DFT results

crystal	space group	system	functional	V/N [Å3/atom]
Mo1 N2 Nb1	P-3m1, #164	-3% (0001) biaxial strain	DFT (PBEsol)	9.8
In4SiGe3O14	R-3m	-	DFT (PBE)	10.7